Simulation summary

Mo₃Pd₂(001) surface (space group I4/mmm) / DFT-r2SCAN / vacuum work function: 4.7 eV
Ti₂MnFe(311) surface (space group Fm-3m) / DFT-r2SCAN / vacuum work function: 3.5 eV
Lu₂RuAl(311) surface (space group Fm-3m) / DFT-r2SCAN / vacuum work function: 3.3 eV
Ac3BC2N (space group Cmcm), (010) surface / DFT-r2SCAN / vacuum work function: 1.8 eV
YTi₃TaN₅(106) surface (space group Pmmn) / DFT-PBEsol / vacuum work function: 3.3 eV
ScTiTaOs4Al (space group P4/mmm), (111) surface / DFT-PBEsol / vacuum work function: 4.2 eV
V₅GaC₂(011) surface (space group Immm) / DFT-r2SCAN / vacuum work function: 3.9 eV
NaPtGa2 (space group Pnma), (210) surface / r2SCAN+rVV10 / vacuum work function: 3.5 eV